{"formula": "amorphous InGaZnO4 (cooled at 270 K/ps)", "case": "Ga atom (neighbours O at 1.92, 1.93, 2.01, 2.15 and 2.33 Å; H at 1.67 Å; nearest metal Ga at 2.83 Å; 1.67 Å from the defect) at an O vacancy holding one H (charge +1; as H on metal; the missing O was bonded to 1 In, 1 Ga and 2 Zn; nearest metals Ga at 1.9 Å, In at 2.2 Å, Zn at 2.3 Å, Zn at 2.5 Å and Zn at 3.6 Å)", "xc": "LAK ΔSCF on r²SCAN geometries", "remark": "not checked against measurements; a learned potential made the glass; includes a lasting rearrangement of the glass; without the cell's charged background, about 0.2 eV higher per unit of positive charge", "EB(Ga 2p) − ⟨EB(Ga 2p, defect-free film)⟩ [eV]": -0.09}